First-principles data

α-cristobalite SiO2(101) with 4.9 single silanols per nm², O atom (bonded to C and Al; accepting an H bond from O; one of 2 alike) of intact adsorbed Al(OEt)3, coverage 0.61 per nm² by PBEsol ΔSCF on r²SCAN+rVV10 geometries (remark: its lab check passed, but had no case like this) => core-level O 1s binding energy (from the vacuum level of the adsorbate-free surface, calibrated to one measured line) 536.89 eV, core-level O 1s binding-energy shift (relative to the substrate's own line) -1.05 eV
amorphous oxide of In and Ga in the atomic ratio 3:1, In atom (bonded to 6 O; to 5 O without the defect; 3.99 Å from the defect) at an O vacancy holding one H (charge -1; as H on metal; the missing O was bonded to 3 In and 1 Ga; nearest metals In at 2.1 Å, In at 2.2 Å, Ga at 2.5 Å, In at 2.7 Å and In at 3.6 Å) by LAK on r²SCAN geometries (remark: such values missed their lab check, which had only other elements; a learned potential made the glass; it may ionize in a larger cell; metals trap two of the electrons, and in HSE06 such forms are almost never as stable as charge +1) => quadrupole coupling C_Q of ¹¹⁵In -214 MHz
wurtzite aluminum nitride, Pd atom occupying an Al lattice site, charge -3, no free-carrier scattering, 1e20 defects/cm³, 300 K, relaxation-time approximation by PBEsol (partly with r²SCAN force constants) + T-matrix and Boltzmann transport (remark: the same calculation in r2SCAN missed its lab check on dopants that give free carriers; the defect's scattering is probably a little low; from a small supercell, whose images affect the defect strongly; rough, as an atom is too loosely held to be harmonic) => phonon frequency (below which 50% of the heat is carried) 3.9 THz, phonon mean free path (below which 50% of the heat is carried) 140 nm
layered hexagonal (held flat) ZnS with Cd on 33.3% of the cation sites, stress-free, one quasi-random Zn32Cd16S48 cell by HSE06 on r²SCAN+rVV10 geometries (remark: this method missed its lab check) => theoretical band gap (counting any defect levels) 2.53 eV